Computed values

crystal & system & functional & remark & result \\
\hline
unsupported (101) nanosheet comprising 5 cationic layers of t-Hf$_{0.5}$Zr$_{0.5}$O$_{2}$ (P42/nmc) & 3.6 × 3.6 × 5.2 Å cell setting, Hf/Zr ordered in alternate layers, substitutional NH on 4 O site(s) per 45 Å² of each surface & r2SCAN+rVV10 & not checked against measurements; sensitive to the arrangement of H & mean cation–N bond length for 4-coordinate N on the higher-vacuum-level side 2.12 Å; average Bader charge of N bonded to 4 cations at the surface with the higher vacuum level -1.67 e; ⟨d(NH$_{2}$–cation)⟩ for NH$_{2}$ shared by 2 cations (higher-vacuum-level surface) 2.34 Å; mean q$_{Bader}$ of NH$_{2}$ bound to 2 cations (face with higher E$_{vac}$) -0.66 e; mean cation–O bond length for 3-coordinate O on the higher-vacuum-level side 2.15 Å; average Bader charge of O bonded to 3 cations at the surface with the higher vacuum level -1.34 e \\
a free-standing (010) film of 6 cation layers cut from monoclinic (P21/c) ZrO2 & with 1 × (3 O replaced by 2 N) on each face per 27 Å² cell & r2SCAN+rVV10 & not checked against measurements & average interatomic distance from N to its 4 cation neighbours inside the film 2.14 Å; mean net atomic charge (Bader) of N with 4 nearest-neighbour cations, film interior -1.55 e \\